1. CsCaP in P4/nmm, (001) biaxial strain, ε∥ = +1%, ε⊥ = 0: SCAN0 calculated direct gap Eg,dir 3.438 eV
2. Mg2Ge3S3Se2 in R-3m: PBEsol calculated direct gap Eg,dir 0.585 eV